Calculated properties

We ran PBEsol on r2SCAN+rVV10 geometries on a free-standing (100) film of 6 cation layers cut from polar orthorhombic (Pca21) HfO2 (polar axis c, 1×2 cell, bare, doped with 1 Al for Hf and 1 F for O per 51 Å² cell, dopants in the outermost cation layer) (remark: not checked against measurements) and found that its Al solution energy with corundum Al2O3 and HF as sources and monoclinic HfO2 and H2O as sinks is -1.494 eV per Al and its doping-induced change in the vacuum level difference (dopant-side surface minus opposite surface) is 0.70 eV.